Calculated properties

1. GaN, manganese atom occupying a gallium lattice site next to a scandium atom occupying a gallium lattice site, charge -1, spin 5/2, about Cs symmetry, nucleus: Mn with 4 N at 2.06 to 2.08 Å, part of the defect and with the most spin: DD-PBE0 on HSE06 geometries (remark: not checked against measurements) e²Qq/h (⁵⁵Mn) -2.15 MHz